crystal, space group, system, functional, result
Sr2CoH6, Fm-3m, "Bi substituting for Sr, 1 in 8", PBEsol, density of electronic states g(E) within roughly 0.4 eV on either side of the Fermi level 0.199 states/eV per atom
cubic ordered GaSb0.75As0.25, P-43m, -, LDA, bulk modulus K 59 GPa